crystal; space group; method; volume per atom [Å³/atom]
IrKSe₂; R3m, rhombohedral; SevenNet-l3i5 (machine-learned potential); 23.9
Hg7S5Te2; R3m; PBEsol; 27.8